First-principles data

formula & symmetry & method & result \\
\hline
Sc2ZrN3 & C2/m & r2SCAN & transport spin polarization (negative if minority spins dominate) 0.00 %; minimum plasma energy ħω_p over all directions 5.45 eV; largest principal value of the plasma frequency tensor 5.63 eV; electron mean free path–resistivity product λρ_0 13.8 10⁻¹⁶ Ω m²; resistivity–mean free path product along the most favorable axis 13.3 10⁻¹⁶ Ω m²; resistivity × electron MFP, worst axis 14.6 10⁻¹⁶ Ω m² \\
Nb$_{3}$Ge$_{2}$ & P4/mbm & r2SCAN+rVV10 & transport spin polarization (negative if minority spins dominate) 0.00 %; root-mean-square band velocity at E$_{F}$ 3.74 10⁵ m/s; minimum plasma energy ħω_p over all directions 2.59 eV; electron mean free path–resistivity product λρ_0 15.2 10⁻¹⁶ Ω m²; resistivity–mean free path product along the most favorable axis 12.8 10⁻¹⁶ Ω m²; resistivity × electron MFP, worst axis 24.5 10⁻¹⁶ Ω m² \\
Ba4SI3 & R-3m & r2SCAN & transport spin polarization (negative if minority spins dominate) 0.00 %; minimum plasma energy ħω_p over all directions 2.47 eV; largest principal value of the plasma frequency tensor 3.32 eV; electron mean free path–resistivity product λρ_0 29.6 10⁻¹⁶ Ω m²; resistivity–mean free path product along the most favorable axis 26.1 10⁻¹⁶ Ω m²; resistivity × electron MFP, worst axis 40.3 10⁻¹⁶ Ω m² \\
dithorium triselenide & Pnma & r2SCAN+rVV10 & transport spin polarization (negative if minority spins dominate) -15 %; root-mean-square band velocity at E$_{F}$ 2.38 10⁵ m/s; minimum plasma energy ħω_p over all directions 1.29 eV; electron mean free path–resistivity product λρ_0 48.7 10⁻¹⁶ Ω m²; resistivity–mean free path product along the most favorable axis 34.3 10⁻¹⁶ Ω m²; resistivity × electron MFP, worst axis 65.8 10⁻¹⁶ Ω m² \\